Task: estimate the GGA-PBEsol result for CuIn3P2Se2 (space group P-4m2, No. 115).
Answer: shear modulus (Hill average) 26.31 GPa, Young's modulus (Hill average) 69.37 GPa, elastic constant C11 106.2 GPa, elastic constant C12 32.59 GPa, elastic constant C13 52.44 GPa and elastic constant C33 85.02 GPa